A Ga atom (bonded to 5 O; 2.67 Å from the defect) at interstitial H (charge -1; as a hydroxyl; nearest metals Ga at 2.4 Å, In at 2.6 Å, Ga at 2.7 Å, Ga at 2.8 Å and Ga at 3.1 Å) in amorphous In-Ga oxide (In:Ga = 1:2) was studied in LAK on r2SCAN geometries (remark: such values missed their lab check; a learned potential made the glass; metals trap two of the electrons, and in HSE06 such forms are almost never as stable as charge +1; includes a lasting rearrangement of the glass), where its quadrupole coupling C_Q of ⁷¹Ga equals 20.5 MHz.

Within r²SCAN, a Ga atom (bonded to 5 O at 1.80 to 2.08 Å) in In-Ga-O in the amorphous phase (In:Ga at. ratio 1:5) (pristine structure from quench run 5) (remark: such values missed their lab check; a learned potential made the glass) is found to have a quadrupole coupling C_Q of ⁷¹Ga of -29.3 MHz and a field-gradient asymmetry η of 0.14.

A Ga atom (with a share of the trapped electrons; neighbours O at 1.84, 1.91 and 1.95 Å; nearest metal Ga at 2.52 Å; 1.59 Å from the defect) at an O vacancy (charge 0; the missing O was bonded to 2 Ga and 1 Zn; nearest metals Ga at 1.5 Å, Ga at 1.6 Å, Zn at 2.4 Å, Zn at 3.1 Å and Ga at 3.2 Å) in amorphous Ga-Zn oxide (Ga:Zn = 2:1) was studied in r²SCAN (remark: such values missed their lab check; a learned potential made the glass), where its quadrupole coupling C_Q of ⁷¹Ga equals 15.6 MHz and its field-gradient asymmetry η equals 0.75.

A Ga atom (bonded to 4 O; 3.82 Å from the defect) at an O vacancy holding one H (charge +1; as H on metal; the missing O was bonded to 1 In and 2 Zn; nearest metals Zn at 1.8 Å, In at 2.0 Å, Zn at 2.6 Å, Zn at 3.4 Å and Zn at 3.4 Å) in amorphous In-Ga-Zn oxide (In:Ga:Zn = 2:1:3) was studied in LAK on r2SCAN geometries (remark: such values missed their lab check; a learned potential made the glass), where its quadrupole coupling C_Q of ⁷¹Ga equals -11.7 MHz.

A Ga atom (bonded to 4 O; 3.53 Å from the defect) at interstitial H (charge +1; as a hydroxyl; nearest metals Ga at 2.4 Å, In at 2.7 Å, Ga at 3.0 Å, Zn at 3.1 Å and Ga at 3.4 Å) in amorphous mixed oxide of indium, gallium and zinc in the atomic proportions 1:4:1 was studied in LAK on r2SCAN geometries (remark: such values missed their lab check; a learned potential made the glass), where its quadrupole coupling C_Q of ⁷¹Ga equals 31.6 MHz.

Within HSE06 on r2SCAN geometries, a Ga atom (neighbours O at 1.93, 1.94, 1.99 and 2.11 Å; H at 1.55 Å; nearest metal Ga at 2.83 Å; 1.55 Å from the defect) at interstitial H (charge -1; as H on metal; nearest metals Ga at 1.5 Å, Zn at 2.1 Å, Ga at 2.7 Å, Zn at 2.9 Å and Ga at 3.1 Å) in Ga-Zn-O in the amorphous phase (Ga:Zn at. ratio 1:1) (remark: such values missed their lab check; a learned potential made the glass; usually not the lowest form at this charge) is found to have a quadrupole coupling C_Q of ⁷¹Ga of -36.9 MHz and a field-gradient asymmetry η of 0.27.

A Ga atom (bonded to 4 O; 3.85 Å from the defect) at interstitial H (charge +1; as a hydroxyl; nearest metals Ga at 2.4 Å, Ga at 2.4 Å, Ga at 2.8 Å, Ga at 3.0 Å and Ga at 3.3 Å) in Ga₂O₃ with an amorphous structure was studied in LAK on r2SCAN geometries (remark: such values missed their lab check; a learned potential made the glass), where its quadrupole coupling C_Q of ⁷¹Ga equals -8.8 MHz.

A Ga atom (bonded to 4 O; 3.19 Å from the defect) at an O vacancy (charge 0; the missing O was bonded to 3 Ga; nearest metals Ga at 1.6 Å, Ga at 1.7 Å, Ga at 2.3 Å, Ga at 3.2 Å and Ga at 3.3 Å) in Ga-Zn-O in the amorphous phase (Ga:Zn at. ratio 5:1) was studied in HSE06 on r2SCAN geometries (remark: such values missed their lab check; a learned potential made the glass; includes a lasting rearrangement of the glass), where its quadrupole coupling C_Q of ⁷¹Ga equals -12.8 MHz.

A Ga atom (bonded to 5 O; 3.71 Å from the defect) at an O vacancy holding one H (charge -1; as H on metal; the missing O was bonded to 2 In and 2 Zn; nearest metals In at 1.7 Å, In at 2.1 Å, Zn at 2.3 Å, Zn at 2.3 Å and In at 3.2 Å) in amorphous In-Ga-Zn oxide (In:Ga:Zn = 4:2:3) was studied in r²SCAN (remark: such values missed their lab check; a learned potential made the glass; metals trap two of the electrons, and in HSE06 such forms are almost never as stable as charge +1), where its quadrupole coupling C_Q of ⁷¹Ga equals 16.6 MHz and its field-gradient asymmetry η equals 0.55.

Within HSE06 on r2SCAN geometries, a Ga atom (bonded to 4 O; 3.05 Å from the defect) at interstitial H (charge -1; as H on metal; nearest metals Zn at 1.6 Å, Zn at 1.6 Å, Ga at 3.0 Å, Zn at 3.5 Å and Zn at 3.6 Å) in Ga-Zn-O in the amorphous phase (Ga:Zn at. ratio 1:2) (remark: such values missed their lab check; a learned potential made the glass; usually not the lowest form at this charge; includes a lasting rearrangement of the glass) is found to have a quadrupole coupling C_Q of ⁷¹Ga of -12.3 MHz.

A Ga atom (bonded to 5 O; 2.60 Å from the defect) at interstitial H (charge +1; as a hydroxyl; nearest metals Ga at 2.3 Å, Ga at 2.6 Å, In at 2.8 Å, Zn at 2.9 Å and In at 3.0 Å) in amorphous InGaZnO₄ generated with a cooling rate of 3 K/ps was studied in HSE06 on r2SCAN geometries (remark: such values missed their lab check; a learned potential made the glass; includes a lasting rearrangement of the glass; the sign means little, as η is near 1), where its quadrupole coupling C_Q of ⁷¹Ga equals 6.0 MHz.

A Ga atom (bonded to 5 O at 1.89 to 2.08 Å) in amorphous mixed oxide of indium, gallium and zinc in the atomic proportions 1:3:2 (pristine structure from quench run 8) was studied in r²SCAN (remark: such values missed their lab check; a learned potential made the glass), where its quadrupole coupling C_Q of ⁷¹Ga equals 11.0 MHz and its field-gradient asymmetry η equals 0.88.

Within HSE06 on r2SCAN geometries, a Ga atom (bonded to 4 O; 3.92 Å from the defect) at interstitial H (charge -1; as H on metal; nearest metals Ga at 1.5 Å, Ga at 2.5 Å, Ga at 2.7 Å, In at 2.9 Å and In at 3.2 Å) in amorphous In-Ga-Zn oxide (In:Ga:Zn = 2:3:1) (remark: such values missed their lab check; a learned potential made the glass; usually not the lowest form at this charge) is found to have a quadrupole coupling C_Q of ⁷¹Ga of 11.7 MHz.

Within HSE06 on r2SCAN geometries, a Ga atom (bonded to 4 O at 1.83 to 1.89 Å) in amorphous mixed oxide of indium, gallium and zinc in the atomic proportions 1:2:1 (pristine structure from quench run 7) (remark: such values missed their lab check; a learned potential made the glass) is found to have a quadrupole coupling C_Q of ⁷¹Ga of 9.3 MHz.

Within HSE06 on r2SCAN geometries, a Ga atom (bonded to 5 O at 1.85 to 2.12 Å) in In-Ga-O in the amorphous phase (In:Ga at. ratio 1:1) (pristine structure from quench run 6) (remark: such values missed their lab check; a learned potential made the glass) is found to have a quadrupole coupling C_Q of ⁷¹Ga of -30.9 MHz.

Within r²SCAN, a Ga atom (bonded to 5 O at 1.84 to 2.19 Å) in amorphous mixed oxide of indium, gallium and zinc in the atomic proportions 3:2:1 (pristine structure from quench run 6) (remark: such values missed their lab check; a learned potential made the glass) is found to have a quadrupole coupling C_Q of ⁷¹Ga of -24.1 MHz and a field-gradient asymmetry η of 0.79.

Within r²SCAN, a Ga atom (bonded to 4 O; 3.32 Å from the defect) at interstitial H (charge -1; as H on metal; nearest metals Zn at 1.7 Å, In at 1.9 Å, In at 2.7 Å, In at 3.3 Å and Ga at 3.3 Å) in amorphous In-Ga-Zn oxide (In:Ga:Zn = 5:1:3) (remark: such values missed their lab check; a learned potential made the glass; usually not the lowest form at this charge) is found to have a quadrupole coupling C_Q of ⁷¹Ga of -13.7 MHz and a field-gradient asymmetry η of 0.73.

Within r²SCAN, a Ga atom (bonded to 4 O at 1.81 to 1.87 Å) in In-Ga-O in the amorphous phase (In:Ga at. ratio 2:1) (pristine structure from quench run 6) (remark: such values missed their lab check; a learned potential made the glass) is found to have a quadrupole coupling C_Q of ⁷¹Ga of 15.2 MHz and a field-gradient asymmetry η of 0.48.

Within HSE06 on r2SCAN geometries, a Ga atom (bonded to 5 O at 1.83 to 2.13 Å) in amorphous In-Ga-Zn oxide (In:Ga:Zn = 10:1:1) (defect-free, quenched sample 7) (remark: such values missed their lab check; a learned potential made the glass; the sign means little, as η is near 1) is found to have a quadrupole coupling C_Q of ⁷¹Ga of 16.7 MHz.